First-principles data

DFT (PBEsol) run on Pb₆Te₃Se₂S [No. 25] (remark: doubtful: the cell and its end members may not have kept one structure) finished: energy of mixing from Pb2TeSe and Pb2TeS in the Pmmm structure = 3.255 meV/atom